PBE+U gives FeMn9V2O16 [No. 12] a total magnetic moment per atom of 0.4 μ_B/atom.
DFT (PBEsol) gives SnZrPb2O6 [No. 25] a theoretical bandgap energy of 2.2 eV.